Simulation summary

Calculations on Si solute in iridium(IV) oxide [P42/mnm] (element-rich limits at μi = μi(pure element) or where a vacancy formation energy reaches zero, other compounds neglected) with DFT-r2SCAN (remark: this method missed its lab check) yield an equilibrium activation energy for diffusion by the Ir vacancy mechanism, relative to its most stable site (Ir-rich limit) of 8.20 eV and an activation energy for Ir-vacancy-mediated diffusion at equilibrium under O-rich conditions, referenced to the most stable site of 5.34 eV.